Simulation summary

| Formula | Space group | System | Theory | Remark | Result |
|---|---|---|---|---|---|
| adsorbed 3-atom Bi cluster on hydroxylated monoclinic-phase HfO2(-111) carrying 2.3 terminal and 2.3 bridging OH per nm² | - | most favorable lying-down configuration | r2SCAN+rVV10 | - | min. d(Bi–Bi), intracluster 2.89 Å; nearest-neighbor distance to a surface O atom 2.34 Å; net Bader charge of the cluster 0.15 e; net Hirshfeld spin moment of the cluster 0.7 Bohr magnetons; adhesion energy relative to the free cluster frozen in its supported geometry (positive = bound) 1.29 eV |
| wurtzite ZnO | P63mc | In on Zn's site next to N on O's site, charge +1, spin 1/2, about C1 symmetry | hybrid DFT (HSE06) | - | total indium spin population 0.00 electrons; total nitrogen spin population 0.70 electrons; total oxygen spin population 0.19 electrons; total zinc spin population 0.11 electrons |
| perovskite SrHfO3 with 1 Cd for Sr in 8 formula units | - | stress-free, space group P-4m2, pseudocubic axes a ≤ b ≤ c | DFT (PBEsol) | not checked against measurements | cell length a 4.051 Å; b lattice parameter 4.051 Å; c 4.074 Å; volume per formula unit 66.86 Å3; avg. ∠M–X–M (X = anion linking MX₆ octahedra) 155.3 ° |
| Si-Si oxidation by H2SO5(aq) at Si(OH)2-Si (edge of H-passivated Si10 cage, Si(100) cluster model) | - | 3 additional explicit water molecules, 1 M preassociated etchant, stepwise oxidation | PBE0-D3(BJ)/SMD//B3LYP-D4 | this method missed its lab check | free energy of activation ΔG_act (25 °C, max. rise from reactants or any prior minimum) 71.7 kJ mol⁻¹; log10 of the pseudo-first-order Eyring rate constant per bond in s⁻¹ at 25 °C and 1 mol/L preassociated etchant 0.2 |